F diffusion along the Σ3 (112)[1-10] symmetric tilt grain boundary in fcc Al; PBEsol (remark: the same calculation in r2SCAN missed its lab check); migration barrier of the pair of substitutional F and a vacancy on Al sites (along [1-10]) 0.53 eV; migration barrier of the pair of substitutional F and a vacancy on Al sites (along [11-1]) 0.78 eV; migration barrier of the interstitial F (along [1-10]) 0.18 eV; migration barrier of the interstitial F (along [11-1]) 0.64 eV